Calculated properties

1. AuCd7Sb16 (001) (space group I222, orthorhombic): r2SCAN+rVV10 surface energy per unit area 0.43 J m⁻²
2. CuAu-I ordered In0.5Ga0.5As (space group P-4m2, tetragonal): r2SCAN crystallographic density Dx 5.44 g/cc, E_compound − E_competing phases 24 meV/atom, E_coh 3.13 eV/atom